Simulation summary

At the r2SCAN+rVV10 level, Re on As's site in monoclinic As2Se3 (space group P21/c) (on the 4e site with 3 Se neighbours at a mean 2.43 Å) (remark: this charge state isn't settled) shows a Bader charge of the Re atom in charge state +2 of 0.99 e and a Bader charge of the Re atom in charge state +1 of 0.92 e.